Calculated properties

1. tetragonal La-Au-In compound La₅Au₄In (P4/mmm): r2SCAN resistivity times mean free path along worst axis 17.1 ×10⁻¹⁶ Ω m²
2. orthorhombic Pr-Os compound Pr₃Os (Pnma): r2SCAN resistivity times mean free path along worst axis 37.6 ×10⁻¹⁶ Ω m²
3. Zr4ZnSb (P4/mcc): r2SCAN resistivity times mean free path along worst axis 17.9 ×10⁻¹⁶ Ω m²
4. monoclinic Hf-Pd-Cu compound Hf₂Pd₃Cu₂ (C2/m): r2SCAN resistivity times mean free path along worst axis 26.6 ×10⁻¹⁶ Ω m²